Computed values

r2SCAN+rVV10 predicts that a P4mm PbTiO₃(001) slab between two SrO-terminated SrRuO₃(001) electrodes held at the same potential (17 cation planes thick, ending in TiO2, cubic perovskite SrRuO3 strained to fit the film, abrupt single-domain model, with Nb in place of all the outermost cations at its top interface, polarized away from the top interface, reached by spontaneous reversal from the opposite polarity, at the interface that the polarization points away from) (remark: not checked against measurements; the film reconstructed here) has a film–electrode spacing, measured from the outermost cations to the first electrode plane of 2.11 Å, an interface-plane rumpling on the electrode side of 0.16 Å, a total Bader charge in the interface-side half of the electrode slab of 0.09 e/nm², an average net Bader charge of the outermost O in the film of -1.28 e and a greatest out-of-plane protrusion of the film's O atoms past its interfacial cation layer of 0.15 Å. r2SCAN+rVV10 gives an MFM capacitor at V = 0 (film: Pca21 ZrO₂ (001), both electrodes: TiN (111) with Ti termination) (8 cation planes thick, rock-salt TiN strained to fit the film, abrupt single-domain model, polarization counted from cubic fluorite, with 1/2 O added and 1/2 H added for each outermost cation at its top interface, polarized toward the top interface, at the interface that the polarization points toward) (remark: not checked against measurements; the film reconstructed here) a film–electrode spacing, measured from the outermost cations to the first electrode plane of 2.73 Å, an interface-plane rumpling on the electrode side of 0.21 Å, a total Bader charge in the interface-side half of the electrode slab of 9.55 e/nm², an average net Bader charge of the outermost H in the film of -0.66 e, an average net Bader charge of the outermost O in the film of -1.40 e and a greatest out-of-plane protrusion of the film's H atoms past its interfacial cation layer of 1.53 Å. r2SCAN+rVV10 predicts that a shorted capacitor of wurtzite Al0.67Sc0.33N (0001) on Pt(111) and under Zr-ended ZrN(111) (8 cation planes thick, ordered alloy with zigzag chains of the rarer cation, fcc Pt and rock-salt ZrN strained to fit the film, abrupt single-domain model, polarized away from the top interface, at the interface that the polarization points away from) (remark: not checked against measurements) has a film–electrode spacing, measured from the outermost cations to the first electrode plane of 2.68 Å, an interface-plane rumpling on the electrode side of 0.06 Å, a total Bader charge in the interface-side half of the electrode slab of 4.91 e/nm², an average net Bader charge of the outermost N in the film of -2.15 e and a greatest out-of-plane protrusion of the film's N atoms past its interfacial cation layer of 0.60 Å. r2SCAN+rVV10 predicts that a shorted capacitor of wurtzite Al₀.₆₇Sc₀.₃₃N (0001) between a tungsten (110) bottom electrode and an aluminum (111) top electrode (8 cation planes thick, ordered alloy with zigzag chains of the rarer cation, bcc W and fcc Al strained to fit the film, abrupt single-domain model, polarized toward the top interface, at the interface that the polarization points away from) (remark: not checked against measurements) has a film–electrode spacing, measured from the outermost cations to the first electrode plane of 2.57 Å, an interface-plane rumpling on the electrode side of 0.27 Å, a total Bader charge in the interface-side half of the electrode slab of 3.20 e/nm², an average net Bader charge of the outermost N in the film of -2.01 e and a greatest out-of-plane protrusion of the film's N atoms past its interfacial cation layer of 0.90 Å. r2SCAN+rVV10 predicts that the short-circuited TiN(111)/wz-Al₀.₆₇Sc₀.₃₃N(0001)/TiN(111) heterostructure with each electrode terminated by its Ti plane (8 cation planes thick, ordered alloy with zigzag chains of the rarer cation, rock-salt TiN strained to fit the film, abrupt single-domain model, with Pt in place of the metal of the electrode's first plane at its top interface, polarized toward the top interface, at the interface that the polarization points toward) (remark: not checked against measurements; the electrode is strained by up to 5.6%; an electrode reconstructed) has a film–electrode spacing, measured from the outermost cations to the first electrode plane of 2.28 Å, an interface-plane rumpling on the electrode side of 0.11 Å, a total Bader charge in the interface-side half of the electrode slab of -6.91 e/nm², an average net Bader charge of the outermost N in the film of -2.16 e and a greatest out-of-plane protrusion of the film's N atoms past its interfacial cation layer of -0.18 Å. r2SCAN+rVV10 gives a capacitor stack at 0 V (film: wurtzite AlN (0001), both electrodes: Ru (0001)) (8 cation planes thick, hcp Ru strained to fit the film, abrupt single-domain model, with 2/3 N added for each outermost cation at its top interface, polarized toward the top interface, at the interface that the polarization points away from) (remark: not checked against measurements) a film–electrode spacing, measured from the outermost cations to the first electrode plane of 2.64 Å, an interface-plane rumpling on the electrode side of 0.05 Å, a total Bader charge in the interface-side half of the electrode slab of 2.91 e/nm², an average net Bader charge of the outermost N in the film of -2.08 e and a greatest out-of-plane protrusion of the film's N atoms past its interfacial cation layer of 0.57 Å. r2SCAN+rVV10 gives a shorted Hf₀.₅Zr₀.₅O₂-based FeCAP (Pca21 phase, (111) orientation) with Pt(111) electrodes (6 cation planes thick, ordered alloy, fcc Pt strained to fit the film, abrupt single-domain model, polarization counted from cubic fluorite, with Y in place of all the outermost cations and 1/2 O removed for each outermost cation at its top interface, polarized away from the top interface, at the interface that the polarization points away from) (remark: not checked against measurements; the film reconstructed here) a film–electrode spacing, measured from the outermost cations to the first electrode plane of 2.93 Å, an interface-plane rumpling on the electrode side of 0.39 Å, a total Bader charge in the interface-side half of the electrode slab of -0.58 e/nm², an average net Bader charge of the outermost O in the film of -1.20 e and a greatest out-of-plane protrusion of the film's O atoms past its interfacial cation layer of 1.02 Å.